Simulation summary

RbKHgTe in F-43m was studied in AM05, where its conduction-band effective mass equals 0.33 m0.

Li2 O2 Sr1 in No. 141 was studied in LDA+U, where its conduction-band effective mass equals 0.45 m0.

Within r2SCAN, Ba1 Mn2 O8 Sr2 in No. 160 is found to have a conduction-band effective mass of 2.02 m0.

Within GLLB-SC, Pb2CdS2Se in P-3m1 is found to have a conduction-band effective mass of 0.28 m0.

Al2 As2 In1 Sb1 in No. 156 was studied in AM05, where its conduction-band effective mass equals 0.05 m0.

Within r2SCAN, Sc2TaNbO8 in C2 is found to have a conduction-band effective mass of 2.35 m0.

Within r2SCAN, NaMgCuSe2 in P2/c is found to have a conduction-band effective mass of 0.33 m0.

As1 B1 O3 Sr3 in No. 194 was studied in SOGGA, where its conduction-band effective mass equals 0.24 m0.

Within r2SCAN+D4, Be4 O3 Se1 in No. 215 is found to have a conduction-band effective mass of 0.44 m0.

Within vdW-DF2, Li1 Sc1 Se4 Zn2 in No. 121 is found to have a conduction-band effective mass of 0.26 m0.

Within HSE06, Ge1 K2 Sn1 Te4 in No. 42 is found to have a conduction-band effective mass of 0.34 m0.

Within r2SCAN, Al1 Ga1 O12 Sc2 W2 in No. 147 is found to have a conduction-band effective mass of 1.55 m0.

Within r2SCAN, Bi1 F6 Hg1 K1 in No. 174 (remark: doubtful) is found to have a conduction-band effective mass of 2.29 m0.

Within PBEsol, Be2Zn2Te3S in Pm is found to have a conduction-band effective mass of 0.31 m0.

Within r2SCAN+rVV10, Fe3 Hf1 Ru3 Si3 Zr2 in No. 44 (remark: doubtful) is found to have a conduction-band effective mass of 0.74 m0.

Within r2SCAN, K5 P1 S1 in No. 123 is found to have a conduction-band effective mass of 0.26 m0.